Simulation summary

## rhombohedral AlCu2Ag2 (R3m)
EAM (force field) results
stiffness matrix element C44: 29.51 GPa
polycrystalline Poisson's ratio ν (Hill average): 0.367
polycrystalline longitudinal elastic wave velocity vl: 4.345 km/s
speed of sound (shear waves, polycrystal): 1.990 km/s
Debye temperature from elastic wave velocities: 269.9 K

## (0001)-oriented C40 chromium disilicide surface, film 12.7 angstroms in thickness
PBEsol results
remark: doubtful
WF: 4.31 eV
observed: CrSi2 (P6222): work function 3.9 eV (approximate mid-value of reported values)

## ilmenite-type sodium niobium oxide (R-3)
PBEsol+D3(BJ)-ATM results
K0: 90 GPa
observed: NaNbO3 (Pbcm): bulk modulus 157.5 GPa (298 K)

## (010)-oriented monoclinic ordered Sn0.25Ge0.75Se0.5Te0.5 surface (Cm), film 8.2 angstroms in thickness
PBEsol results
mean NN distance: 2.652 angstrom
height difference between the highest and lowest nuclei in the film: 6.450 angstrom
shortest interatomic contact: 2.559 angstrom

## trigonal Pt3Se4Te2 (P3m1), atomically thin sheet, layer count 2
LDA results
electronic DOS in a window of about ±0.2 eV centered on the Fermi energy: 0.307 states/eV per atom

## (110)-oriented cubic NiCoBeGe surface (F-43m), film 3.9 angstroms in thickness
PBEsol results
calculated band gap: 0.00 eV

## MgFeF4 (Cmmm), (100) surface, 10.0 Å film
r2SCAN results
calculated band gap: 0.00 eV

## orthorhombic ordered Al0.75In0.25P0.25As0.75 (Amm2)
PBEsol results
mean atomic volume: 23.5 Å³/atom

## (0001)-oriented beta-germanium(IV) nitride surface, film 6.2 angstroms in thickness
PBE0@PBE results
valence band maximum below the vacuum level: 7.45 eV

## rhombohedral WSiC2 (R3m), chromium atom occupying a tungsten lattice site, substituted fraction x = 1/7
PBE results
remark: doubtful
largest local magnetic moment (spin contribution): 1.768 μB

## BiSbSeTe2 (C2/m), sheet, 2 layers
MACE-MPA-0+D3(BJ) (machine-learned potential) results
cleavage energy: 0.43 J/m^2

## HgZn2S2Se (Imm2), (100) surface, 5.9 Å film
PBE+D4 results
remark: doubtful: it includes the strain energy of another functional's geometry
surface energy γ: 0.52 J/m^2

## (100)-oriented monoclinic NiFe4 surface (C2/m), film 5.8 angstroms in thickness
PBE results
net magnetic moment μ: 2.36 Bohr magnetons per atom

## (10-10)-oriented wurtzite gallium(III) phosphide surface, film 10.1 angstroms in thickness
revPBE results
valence band maximum below the vacuum level: 5.25 eV
observed: GaP (F-43m): ionisation energy 5.83 eV (photothreshold)

## trigonal Li4S3O (P3m1)
MACE-MPA-0 (machine-learned potential) results
mean atomic volume: 14.5 Å³/atom

## tetragonal NiMnCoFe (P4mm)
PBE results
electronic DOS in a window of about ±0.2 eV centered on the Fermi energy: 0.864 states/eV per atom
average vF: 2.493 10⁵ m/s
spin polarization ratio near the Fermi energy: -64.12 %
largest local magnetic moment (spin contribution): 3.244 μB

## (001)-oriented orthorhombic dicobalt silicide surface, film 7.0 angstroms in thickness
PBEsol results
WF: 4.76 eV

## γ′-PdFe3N
PBE results
electronic DOS in a window of about ±0.4 eV centered on the Fermi energy: 0.906 states/eV per atom
spin polarization ratio near the Fermi energy: -53.45 %
largest local magnetic moment (spin contribution): 2.515 μB

## Ba2ZrTiO6 (Fm-3m), Pb substituting for Ba, 1 in 8
PBEsol results
remark: doubtful: it includes the strain energy of another functional's geometry
energy of substitution: 4.30 eV

## triclinic CdPb5Te6 (P-1), neutral lead monovacancy (site 1 of 3), 24-site supercell
LDA results
calculated largest energy gap near the Fermi level: 0.394 eV
calculated occupied-unoccupied gap: 0.000 eV

## CdI2-type nickel dioxide, atomically thin sheet, layer count 2
LDA (VWN) results
calculated minimum direct energy gap: 1.179 eV

## InAlSb2 (P-4m2), neutral Sb-on-In antisite, 32-atom cell
PBEsol results
mean outward relaxation of the nearest neighbours around the defect: 0.138 angstrom
maximum atomic displacement in the host lattice: 0.141 angstrom

## (11-20)-oriented trigonal ordered InAs0.5Sb0.5 surface (P3m1), film 8.9 angstroms in thickness
PBE+D3(BJ) results
valence band maximum below the vacuum level: 4.87 eV

## CdMnS2 (R3m), In substituting for Mn, 25% In
PBEsol+U results
remark: doubtful: the moment doesn't fit the electron count, so bands are partly filled on this k-mesh
total magnetic moment per cell: 14.49 μB
largest local magnetic moment (spin contribution): 4.417 μB